Computed values

According to DFT (LDA), TiMoTe4 in P-6m2, hexagonal (remark: doubtful: it includes the strain energy of another functional's geometry) has a formation energy from the elements of -0.43 eV atom⁻¹.
According to DFT-PBE, LiWO2 in R-3m (remark: doubtful: it includes the strain energy of another functional's geometry) has a formation energy from the elements of -1.71 eV atom⁻¹.
According to PET-OMat-S (machine-learned potential), monoclinic InSe (remark: doubtful: it includes the strain energy of another functional's geometry) has a formation energy from the elements of -0.47 eV atom⁻¹. Measurements on InSe (phase not stated) find a formation enthalpy of -28.2 kcal/mol (298 K, combustion calorimetry).
According to DFT-PBE, SiGe in I-4m2, tetragonal has a formation energy from the elements of 0.32 eV atom⁻¹.
At the MACE-MPA-0 (machine-learned potential) level, TiAl3O6 in R3 shows a formation energy from the elements of -3.07 eV atom⁻¹.
According to DFT-PBE, La5Ni6In11 in Cmmm has a formation energy from the elements of -0.45 eV atom⁻¹.
At the DFT-PBE level, Cd3Hg3Zn2Se8 in Cmm2 shows a formation energy from the elements of -0.47 eV atom⁻¹.
According to PET-MAD-S 1.6 (machine-learned potential), NaRbS in P4/nmm, tetragonal has a formation energy from the elements of -1.31 eV atom⁻¹.
According to PBE+D3(BJ), Re2S3Se in Cm, monoclinic has a formation energy from the elements of -0.42 eV atom⁻¹.
At the DFT-PBEsol level, ZrC12 in Fm-3m, cubic shows a formation energy from the elements of 2.10 eV atom⁻¹.
According to PET-OMAD-S (machine-learned potential), Ti6ZrN7 in C2/m, monoclinic has a formation energy from the elements of -1.94 eV atom⁻¹.
At the DFT-PBE level, Sn4Pd3Au in C2/m, monoclinic shows a formation energy from the elements of -0.36 eV atom⁻¹.
At the DFT-PBE level, PbSi4C5 in I-4 (remark: doubtful: it includes the strain energy of another functional's geometry) shows a formation energy from the elements of 0.14 eV atom⁻¹.
At the DFT-PBE level, TiZrHfSe6 in P3m1, trigonal (remark: doubtful: it includes the strain energy of another functional's geometry) shows a formation energy from the elements of -0.93 eV atom⁻¹.
According to DFT-PBEsol, Al4O5 in Cmcm, orthorhombic has a formation energy from the elements of -2.65 eV atom⁻¹.
At the rSCAN level, LaTiO3 in P3m1 (remark: doubtful: it includes the strain energy of another functional's geometry) shows a formation energy from the elements of -3.19 eV atom⁻¹.